1. indium zinc oxide (amorphous, 1 In per 5 Zn), Zn atom (bonded to 4 O; 3.94 Å from the defect) at an O vacancy holding one H (charge -1; as H on metal; the missing O was bonded to 2 In and 2 Zn; nearest metals Zn at 1.8 Å, Zn at 2.0 Å, In at 2.3 Å, In at 2.7 Å and Zn at 3.4 Å): LAK on r²SCAN geometries (remark: such values missed their lab check; a learned potential made the glass; it may ionize in a larger cell; metals trap two of the electrons, and in HSE06 such forms are almost never as stable as charge +1) ⁶⁷Zn C_Q -15.5 MHz
2. gallium zinc oxide (amorphous, 1 Ga per 5 Zn), Zn atom (bonded to 5 O; 3.25 Å from the defect) at an O vacancy with one H 2.3 Å away (charge -1; as H on metal; the missing O was bonded to 1 Ga and 3 Zn; the metals nearest to the vacant site are Zn at 1.3 Å, Ga at 1.5 Å, Zn at 2.0 Å, Zn at 2.4 Å and Zn at 3.5 Å): HSE06 on r²SCAN geometries (remark: such values missed their lab check; a learned potential made the glass; metals trap two of the electrons, and in HSE06 such forms are almost never as stable as charge +1) ⁶⁷Zn C_Q -13.6 MHz
3. indium zinc oxide (amorphous, 1 In per 3 Zn), Zn atom (bonded to 4 O; 3.91 Å from the defect) at interstitial H (charge -1; as H on metal; nearest metals Zn at 1.6 Å, Zn at 1.7 Å, Zn at 2.0 Å, Zn at 2.6 Å and Zn at 3.4 Å): DFT-r2SCAN (remark: such values missed their lab check; a learned potential made the glass; usually not the lowest form at this charge) ⁶⁷Zn C_Q 14.7 MHz, ηQ 0.74
4. gallium zinc oxide (amorphous, 1 Ga per 2 Zn), Zn atom (bonded to 5 O; 3.99 Å from the defect) at an O vacancy (charge 0; the missing O was bonded to 1 Ga and 3 Zn; nearest metals Zn at 1.4 Å, Ga at 1.7 Å, Zn at 1.9 Å, Zn at 2.4 Å and Zn at 3.4 Å): DFT-r2SCAN (remark: such values missed their lab check; a learned potential made the glass) ⁶⁷Zn C_Q -14.9 MHz, ηQ 0.82